formula	space group	case	method	remark	result
CF₂ on wurtzite ZnO(0001) hydroxylated with 5.6 bridging OH per square nanometre	-	0.92 intact molecules per nm²	r2SCAN+rVV10	the slab has an unscreened polarization field; at best metastable, as a reacted form is lower in r2SCAN+rVV10; a bond of the surface opens	minimum F-Zn distance between adsorbate F and surface Zn 2.18 Å; minimum C-Zn distance between adsorbate C and surface Zn 1.97 Å; minimum C-O distance between adsorbate C and surface O 1.33 Å; maximum change in C–F bond length upon adsorption 0.175 Å
OH adsorbed on Si0.5Ge0.5(100), with OH on each dimer's Si and H on its Ge, on alternate sides of the row	-	0.82 intact molecules per nm²	r2SCAN+rVV10	one random arrangement of the alloy; a bond of the surface opens	deformation energy of the surface 2.64 eV; adsorbate strain energy (distortion/interaction analysis) 0.01 eV; interaction energy of the deformed adsorbate and surface -5.79 eV; ΔE_c,nl on adsorption (nonlocal dispersion term) -0.11 eV; change in zero-point energy upon adsorption 0.14 eV; highest normal-mode wavenumber of the adsorbate in the harmonic approximation 3813 cm⁻¹
dissociation of adsorbed CH₃CHCHCCH into adsorbed CH₃CCHCCH and H on Mo(321)	-	-	r2SCAN+rVV10//rev-vdW-DF2	the same calculation in rev-vdW-DF2 missed its lab check	intrinsic activation energy of the surface step, from the adsorbed reactant 0.47 eV; apparent activation energy relative to the gas-phase reactant -4.60 eV
metathesis reaction RuCl₄ + AlH₃ → RuHCl₃ + AlH₂Cl in the gas phase	-	-	PW6B95-D3(BJ)//ωB97X-D3(BJ)	not checked against measurements; a ground state's spin is unsure	enthalpy change of the reaction at 298 K -140.0 kJ/mol
fluorinated monoclinic ZrO2(001), with 7.5 bridging F per nm², after adsorbing 7.5 HF per nm²	-	1.07 nm² cell	rev-vdW-DF2//r2SCAN+rVV10	a rebuilt layer, which a real surface needn't reach	shift of the vacuum level from the unmodified surface, relative to the potential deep in the slab -0.24 eV
CF₂⁻ formation by electron attachment to gas-phase CF₂Br with loss of a neutral bromine atom	-	-	PBE0-D3(BJ)//ωB97X-D3(BJ)	not checked against measurements	thermochemical reaction threshold ΔE(0 K) 1.41 eV
the reaction CH* → C* + H* on Si-terminated C49-TiSi2(021) (axes a < c < b)	-	-	r2SCAN+rVV10//rev-vdW-DF2	the same calculation in rev-vdW-DF2 missed its lab check	intrinsic activation energy of the surface step, from the adsorbed reactant 1.67 eV
Co	P6₃/mmc	edge-character basal-slip ⟨a⟩ dislocation, slip vector 1/3⟨11-20⟩, slip plane (0001), line sense along ⟨1-100⟩, arrayed dipoles with a core-to-core spacing of 22 Å	RPBE	not checked against measurements	lowest Voronoi volume change per atom with respect to the bulk, dislocation core -3.2 %; max. ΔV/V_bulk of the atomic Voronoi cells at the core 6.7 %; width of the edge displacement-difference profile between 25% and 75% of full slip 10.2 Å
the gas-phase dissociative electron attachment e⁻ + SeO(OH)2 → SeO(OH)⁻ + OH	-	-	PBE0-D3(BJ)//ωB97X-D3(BJ)	not checked against measurements	thermochemical reaction threshold ΔE(0 K) 1.44 eV
a-TiO₂ with an OH site density of 4.1 sites/nm²	-	MoCl5 adsorbed on a full inhibitor layer of butanethiol (bound by BuSH + OH* → C4H9S* + H2O; 2.7 per nm²), less one molecule per cell,, A = 1.46 nm² per cell	transition-state theory on rev-vdW-DF2//r2SCAN+rVV10	not checked against measurements; one patch of a glass that a learned potential made; with estimated vibrations	activation energy for molecular desorption from the Arrhenius equation at 400 °C 1.55 eV; log10 k_des (k_des in s⁻¹) for desorption of the intact molecule at 250 °C 3.6; log10 k_des (k_des in s⁻¹) for desorption of the intact molecule at 400 °C 7.0; log10 k_des (k_des in s⁻¹) for desorption of the intact molecule at 550 °C 9.1
an isolated pair of neutral Se and Os atoms	-	lowest electronic state found	scalar-relativistic r2SCAN	-	energy of the highest occupied orbital at an internuclear distance of 0.8 Å -4.60 eV; energy of the highest occupied orbital at an internuclear distance of 0.9 Å -4.71 eV; energy of the highest occupied orbital at an internuclear distance of 1 Å -4.60 eV; energy of the highest occupied orbital at an internuclear distance of 1.1 Å -4.02 eV; energy of the highest occupied orbital at an internuclear distance of 1.2 Å -4.81 eV; energy of the highest occupied orbital at an internuclear distance of 1.3 Å -5.34 eV
(0001)-oriented β-Si₃N₄ with 6.0 NH₂ and 6.0 NH surface species per nm²	-	band of the Si-C stretch of CH3 bonded to Si (mixed with the rock of CH3 bonded to Si; bend of NH bonded to two Si; one mode per cell) at the reacting site after the step N-H* + SiMe3Cl → N-SiMe3* + HCl, in-plane cell area of 1.5 nm²	r2SCAN+rVV10	the product may have lower forms	average bond length for the stretching mode 1.872 Å; Cartesian force constant of the bonded pair projected onto the bond axis 14.4 eV/Å²